First-principles data

Formula, Space group, System, Method, Remark, Result
Sr₃Ca₃As₄P₂, "P6̄2m, hexagonal", free holes, HSE06 with spin–orbit coupling, -, 300 K Seebeck coefficient when doped to 1e+18 carriers per cubic centimeter 411 μV K⁻¹; 300 K Seebeck coefficient when doped to 1e+19 carriers per cubic centimeter 221 μV K⁻¹; 300 K Seebeck coefficient when doped to 1e+20 carriers per cubic centimeter 84 μV K⁻¹; 300 K Seebeck coefficient when doped to 1e+21 carriers per cubic centimeter 29 μV K⁻¹
SrAg₂Ge₂, "I4/mmm, tetragonal", n-type carriers, r2SCAN with spin–orbit coupling, "The undoped crystal's own electrons and holes change the coefficient by 10 μV/K or more up to 10²¹ per cm³ at 300 K, up to 10²¹ at 600 K and up to 10²¹ at 900 K, and the second set's often at heavier doping and lower temperature too. Those values, of which some even have their sign reversed, hang on the overlap, and on giving electrons and holes the same relaxation time. r2SCAN can close a real gap", 300 K Seebeck coefficient when doped to 1e+18 carriers per cubic centimeter 2 μV K⁻¹; 300 K Seebeck coefficient when doped to 1e+19 carriers per cubic centimeter 2 μV K⁻¹; 300 K Seebeck coefficient when doped to 1e+20 carriers per cubic centimeter 2 μV K⁻¹; 300 K Seebeck coefficient when doped to 1e+21 carriers per cubic centimeter 1 μV K⁻¹
CaGaGe, "P6₃/mmc, hexagonal", n-type carriers, HSE06 with spin–orbit coupling, -, 300 K Seebeck coefficient when doped to 1e+18 carriers per cubic centimeter -16 μV K⁻¹; 300 K Seebeck coefficient when doped to 1e+19 carriers per cubic centimeter -16 μV K⁻¹; 300 K Seebeck coefficient when doped to 1e+20 carriers per cubic centimeter -16 μV K⁻¹; 300 K Seebeck coefficient when doped to 1e+21 carriers per cubic centimeter -21 μV K⁻¹
Rh₃InPbS₂, "R3̄m, rhombohedral", free holes, r2SCAN with spin–orbit coupling, "The undoped crystal's own electrons and holes change the coefficient by 10 μV/K or more up to 10²¹ per cm³ at 300 K, up to 10²¹ at 600 K and up to 10²¹ at 900 K, and the second set's often at heavier doping and lower temperature too. Those values, of which some even have their sign reversed, hang on the overlap, and on giving electrons and holes the same relaxation time. r2SCAN can close a real gap. HSE06 gives these bands no gap", 300 K Seebeck coefficient when doped to 1e+18 carriers per cubic centimeter -15 μV K⁻¹; 300 K Seebeck coefficient when doped to 1e+19 carriers per cubic centimeter -15 μV K⁻¹; 300 K Seebeck coefficient when doped to 1e+20 carriers per cubic centimeter -14 μV K⁻¹; 300 K Seebeck coefficient when doped to 1e+21 carriers per cubic centimeter 14 μV K⁻¹
Sc₃IrC₄, "C2/m, monoclinic", n-type carriers, r2SCAN with spin–orbit coupling, "The undoped crystal's own electrons and holes change the coefficient by 10 μV/K or more up to 10²¹ per cm³ at 300 K, up to 10²¹ at 600 K and up to 10²¹ at 900 K, and the second set's often at heavier doping and lower temperature too. Those values, of which some even have their sign reversed, hang on the overlap, and on giving electrons and holes the same relaxation time. r2SCAN can close a real gap", 300 K Seebeck coefficient when doped to 1e+18 carriers per cubic centimeter 26 μV K⁻¹; 300 K Seebeck coefficient when doped to 1e+19 carriers per cubic centimeter 25 μV K⁻¹; 300 K Seebeck coefficient when doped to 1e+20 carriers per cubic centimeter 23 μV K⁻¹; 300 K Seebeck coefficient when doped to 1e+21 carriers per cubic centimeter -21 μV K⁻¹
SrGeO₃, "C2/c, monoclinic", free holes, r2SCAN with spin–orbit coupling, -, 300 K Seebeck coefficient when doped to 1e+18 carriers per cubic centimeter 702 μV K⁻¹; 300 K Seebeck coefficient when doped to 1e+19 carriers per cubic centimeter 505 μV K⁻¹; 300 K Seebeck coefficient when doped to 1e+20 carriers per cubic centimeter 311 μV K⁻¹; 300 K Seebeck coefficient when doped to 1e+21 carriers per cubic centimeter 139 μV K⁻¹
CdSiN₂, "I4̄2d, tetragonal", n-type carriers, r2SCAN with spin–orbit coupling, -, 300 K Seebeck coefficient when doped to 1e+18 carriers per cubic centimeter -347 μV K⁻¹; 300 K Seebeck coefficient when doped to 1e+19 carriers per cubic centimeter -164 μV K⁻¹; 300 K Seebeck coefficient when doped to 1e+20 carriers per cubic centimeter -47 μV K⁻¹
NaTbO₂, "I4₁/amd, tetragonal", free holes, r2SCAN with spin–orbit coupling, -, 300 K Seebeck coefficient when doped to 1e+18 carriers per cubic centimeter 721 μV K⁻¹; 300 K Seebeck coefficient when doped to 1e+19 carriers per cubic centimeter 523 μV K⁻¹; 300 K Seebeck coefficient when doped to 1e+20 carriers per cubic centimeter 331 μV K⁻¹; 300 K Seebeck coefficient when doped to 1e+21 carriers per cubic centimeter 158 μV K⁻¹
Zr2Ni2AlBi, I-42d, electrons, HSE06 with spin–orbit coupling, -, 300 K Seebeck coefficient when doped to 1e+18 carriers per cubic centimeter -483 μV K⁻¹; 300 K Seebeck coefficient when doped to 1e+19 carriers per cubic centimeter -294 μV K⁻¹; 300 K Seebeck coefficient when doped to 1e+20 carriers per cubic centimeter -146 μV K⁻¹; 300 K Seebeck coefficient when doped to 1e+21 carriers per cubic centimeter -37 μV K⁻¹
Mg3BiN, Pm-3m, electrons, r2SCAN with spin–orbit coupling, "The undoped crystal's own electrons and holes change the coefficient by 10 μV/K or more up to 10¹⁸ per cm³ at 900 K, and the second set's often at heavier doping and lower temperature too. Those values hang on the gap, and on giving electrons and holes the same relaxation time. r2SCAN usually makes a gap too narrow. HSE06 gives these bands a gap of 0.80 eV", 300 K Seebeck coefficient when doped to 1e+18 carriers per cubic centimeter -397 μV K⁻¹; 300 K Seebeck coefficient when doped to 1e+19 carriers per cubic centimeter -208 μV K⁻¹; 300 K Seebeck coefficient when doped to 1e+20 carriers per cubic centimeter -68 μV K⁻¹; 300 K Seebeck coefficient when doped to 1e+21 carriers per cubic centimeter -29 μV K⁻¹
sulphotsumoite (Bi₃Te₂S), -, free holes, r2SCAN with spin–orbit coupling, "The undoped crystal's own electrons and holes change the coefficient by 10 μV/K or more up to 10¹⁹ per cm³ at 300 K, up to 10²⁰ at 600 K and up to 10²⁰ at 900 K, and the second set's often at heavier doping and lower temperature too. Those values hang on the gap, and on giving electrons and holes the same relaxation time. r2SCAN usually makes a gap too narrow. HSE06 gives these bands a gap of 0.05 eV", 300 K Seebeck coefficient when doped to 1e+18 carriers per cubic centimeter 87 μV K⁻¹; 300 K Seebeck coefficient when doped to 1e+19 carriers per cubic centimeter 110 μV K⁻¹; 300 K Seebeck coefficient when doped to 1e+20 carriers per cubic centimeter 114 μV K⁻¹; 300 K Seebeck coefficient when doped to 1e+21 carriers per cubic centimeter 11 μV K⁻¹
LuGaO₃, "P6₃cm, hexagonal", n-type carriers, r2SCAN with spin–orbit coupling, -, 300 K Seebeck coefficient when doped to 1e+18 carriers per cubic centimeter -364 μV K⁻¹; 300 K Seebeck coefficient when doped to 1e+19 carriers per cubic centimeter -176 μV K⁻¹; 300 K Seebeck coefficient when doped to 1e+20 carriers per cubic centimeter -54 μV K⁻¹
HgIn2Se4, I-4, electrons, HSE06 with spin–orbit coupling, -, 300 K Seebeck coefficient when doped to 1e+18 carriers per cubic centimeter -238 μV K⁻¹; 300 K Seebeck coefficient when doped to 1e+19 carriers per cubic centimeter -85 μV K⁻¹; 300 K Seebeck coefficient when doped to 1e+20 carriers per cubic centimeter -23 μV K⁻¹
CuIn2PSe2, I-4m2, electrons, HSE06 with spin–orbit coupling, -, 300 K Seebeck coefficient when doped to 1e+18 carriers per cubic centimeter -186 μV K⁻¹; 300 K Seebeck coefficient when doped to 1e+19 carriers per cubic centimeter -60 μV K⁻¹
TlF, "Pbcm, orthorhombic", n-type carriers, HSE06 with spin–orbit coupling, -, 300 K Seebeck coefficient when doped to 1e+18 carriers per cubic centimeter -492 μV K⁻¹; 300 K Seebeck coefficient when doped to 1e+19 carriers per cubic centimeter -298 μV K⁻¹; 300 K Seebeck coefficient when doped to 1e+20 carriers per cubic centimeter -128 μV K⁻¹; 300 K Seebeck coefficient when doped to 1e+21 carriers per cubic centimeter -29 μV K⁻¹
Al2AsP, I-42d, holes, HSE06 with spin–orbit coupling, -, 300 K Seebeck coefficient when doped to 1e+18 carriers per cubic centimeter 526 μV K⁻¹; 300 K Seebeck coefficient when doped to 1e+19 carriers per cubic centimeter 332 μV K⁻¹; 300 K Seebeck coefficient when doped to 1e+20 carriers per cubic centimeter 163 μV K⁻¹; 300 K Seebeck coefficient when doped to 1e+21 carriers per cubic centimeter 59 μV K⁻¹
MgInAlF₆, "P312, trigonal", n-type carriers, HSE06 with spin–orbit coupling, -, 300 K Seebeck coefficient when doped to 1e+18 carriers per cubic centimeter -583 μV K⁻¹; 300 K Seebeck coefficient when doped to 1e+19 carriers per cubic centimeter -385 μV K⁻¹; 300 K Seebeck coefficient when doped to 1e+20 carriers per cubic centimeter -197 μV K⁻¹; 300 K Seebeck coefficient when doped to 1e+21 carriers per cubic centimeter -61 μV K⁻¹
HfZrTiNi₂Pd₂As₄, "Pm, monoclinic", n-type carriers, r2SCAN with spin–orbit coupling, "The undoped crystal's own electrons and holes change the coefficient by 10 μV/K or more up to 10²⁰ per cm³ at 300 K, up to 10²¹ at 600 K and up to 10²¹ at 900 K, and the second set's often at heavier doping and lower temperature too. Those values hang on the overlap, and on giving electrons and holes the same relaxation time. r2SCAN can close a real gap. HSE06 gives these bands no gap", 300 K Seebeck coefficient when doped to 1e+18 carriers per cubic centimeter 0 μV K⁻¹; 300 K Seebeck coefficient when doped to 1e+19 carriers per cubic centimeter -1 μV K⁻¹; 300 K Seebeck coefficient when doped to 1e+20 carriers per cubic centimeter -13 μV K⁻¹; 300 K Seebeck coefficient when doped to 1e+21 carriers per cubic centimeter -64 μV K⁻¹
SmTe₂, "P4/nmm, tetragonal", n-type carriers, r2SCAN with spin–orbit coupling, "The undoped crystal's own electrons and holes change the coefficient by 10 μV/K or more up to 10²⁰ per cm³ at 300 K, up to 10²¹ at 600 K and up to 10²¹ at 900 K, and the second set's often at heavier doping and lower temperature too. Those values, of which some even have their sign reversed, hang on the overlap, and on giving electrons and holes the same relaxation time. r2SCAN can close a real gap", 300 K Seebeck coefficient when doped to 1e+18 carriers per cubic centimeter 1 μV K⁻¹; 300 K Seebeck coefficient when doped to 1e+19 carriers per cubic centimeter 1 μV K⁻¹; 300 K Seebeck coefficient when doped to 1e+20 carriers per cubic centimeter 1 μV K⁻¹; 300 K Seebeck coefficient when doped to 1e+21 carriers per cubic centimeter 0 μV K⁻¹
InP₄N₇, "Pmn2₁, orthorhombic", free holes, HSE06 with spin–orbit coupling, -, 300 K Seebeck coefficient when doped to 1e+18 carriers per cubic centimeter 656 μV K⁻¹; 300 K Seebeck coefficient when doped to 1e+19 carriers per cubic centimeter 458 μV K⁻¹; 300 K Seebeck coefficient when doped to 1e+20 carriers per cubic centimeter 262 μV K⁻¹; 300 K Seebeck coefficient when doped to 1e+21 carriers per cubic centimeter 93 μV K⁻¹
K₃SiF₇, "P4/mbm, tetragonal", free holes, r2SCAN with spin–orbit coupling, "The holes are so heavy that they may hop rather than move in bands, which the calculation assumes", 300 K Seebeck coefficient when doped to 1e+18 carriers per cubic centimeter 854 μV K⁻¹; 300 K Seebeck coefficient when doped to 1e+19 carriers per cubic centimeter 656 μV K⁻¹; 300 K Seebeck coefficient when doped to 1e+20 carriers per cubic centimeter 457 μV K⁻¹; 300 K Seebeck coefficient when doped to 1e+21 carriers per cubic centimeter 258 μV K⁻¹
SiO₂, "I4̄2d, tetragonal", free holes, HSE06 with spin–orbit coupling, -, 300 K Seebeck coefficient when doped to 1e+18 carriers per cubic centimeter 730 μV K⁻¹; 300 K Seebeck coefficient when doped to 1e+19 carriers per cubic centimeter 532 μV K⁻¹; 300 K Seebeck coefficient when doped to 1e+20 carriers per cubic centimeter 336 μV K⁻¹; 300 K Seebeck coefficient when doped to 1e+21 carriers per cubic centimeter 161 μV K⁻¹
Sr2Si5N8, Pmn21, holes, HSE06 with spin–orbit coupling, -, 300 K Seebeck coefficient when doped to 1e+18 carriers per cubic centimeter 619 μV K⁻¹; 300 K Seebeck coefficient when doped to 1e+19 carriers per cubic centimeter 421 μV K⁻¹; 300 K Seebeck coefficient when doped to 1e+20 carriers per cubic centimeter 230 μV K⁻¹; 300 K Seebeck coefficient when doped to 1e+21 carriers per cubic centimeter 75 μV K⁻¹
K2NiAs2, Cmcm, holes, HSE06 with spin–orbit coupling, -, 300 K Seebeck coefficient when doped to 1e+18 carriers per cubic centimeter 704 μV K⁻¹; 300 K Seebeck coefficient when doped to 1e+19 carriers per cubic centimeter 506 μV K⁻¹; 300 K Seebeck coefficient when doped to 1e+20 carriers per cubic centimeter 306 μV K⁻¹; 300 K Seebeck coefficient when doped to 1e+21 carriers per cubic centimeter 93 μV K⁻¹